Computed values

formula & symmetry & case & method & result \\
\hline
NbAg3Zn2 & P4/mmm & on the lattice of NbPd3Zn2 & DFT (PBEsol) & N(E) within ~0.2 eV of E$_{F}$ 0.484 states/eV per atom \\
PtHfSe$_{2}$Te$_{2}$ & P3m1 & - & rev-vdW-DF2 & N(E) within ~0.2 eV of E$_{F}$ 0.195 states/eV per atom \\
B2 CoGa & Pm-3m & +2.4% uniaxial strain along [001] & DFT (PBEsol) & N(E) within ~0.2 eV of E$_{F}$ 0.592 states/eV per atom; average Fermi velocity 2.928 10⁵ m/s; strain energy 0.928 meV/atom; longitudinal stress in uniaxial tension (+) or compression (−) 1.147 GPa \\
TiNbSi4 & F222 & -2.4% uniaxial strain along [010] & DFT (PBEsol) & N(E) within ~0.2 eV of E$_{F}$ 0.257 states/eV per atom; strain energy 9.157 meV/atom; longitudinal stress in uniaxial tension (+) or compression (−) -8.669 GPa \\
HfNbInC & P-3m1 & - & DFT (r2SCAN) & N(E) within ~0.2 eV of E$_{F}$ 0.282 states/eV per atom; modulus of rigidity (Hill average) 105.0 GPa; E$_{VRH}$ 256.5 GPa; elastic constant C$_{11}$ 302.8 GPa; elastic constant C$_{12}$ 76.25 GPa; elastic constant C$_{13}$ 87.20 GPa \\
AuSbSe & C2/m & at 2 GPa & DFT (r2SCAN) & N(E) within ~0.2 eV of E$_{F}$ 0.225 states/eV per atom \\
La2ZnSb4 & P-4m2 & - & WC & N(E) within ~0.2 eV of E$_{F}$ 0.387 states/eV per atom \\
Sc$_{5}$SiTe$_{4}$ & I4/m & +4.5% biaxial strain parallel to (001), zero out-of-plane strain & hybrid DFT (HSE06) & N(E) within ~0.2 eV of E$_{F}$ 0.542 states/eV per atom; strain energy 38.28 meV/atom; average in-plane normal stress (+ tensile, − compressive) 4.742 GPa \\
Mo$_{2}$TiS$_{6}$ & Cm & +2% equibiaxial strain in (100) & r²SCAN+D3(BJ) & N(E) within ~0.2 eV of E$_{F}$ 0.266 states/eV per atom; strain energy 5.108 meV/atom; average in-plane normal stress (+ tensile, − compressive) 2.224 GPa \\
Al$_{4}$Ni$_{5}$W & P4/mmm & -3% equibiaxial strain in (001) & DFT (r2SCAN) & N(E) within ~0.2 eV of E$_{F}$ 0.563 states/eV per atom; average in-plane normal stress (+ tensile, − compressive) -5.260 GPa \\
SnHfS$_{3}$Se & Cm & -1.6% uniaxial strain parallel to [010] & rev-vdW-DF2 & N(E) within ~0.2 eV of E$_{F}$ 0.159 states/eV per atom; strain energy 1.663 meV/atom; longitudinal stress in uniaxial tension (+) or compression (−) -1.556 GPa \\
Rb2ScRuO6 & Fm-3m & on the lattice of K2ScRuO6 & DFT-LDA & N(E) within ~0.2 eV of E$_{F}$ 0.364 states/eV per atom \\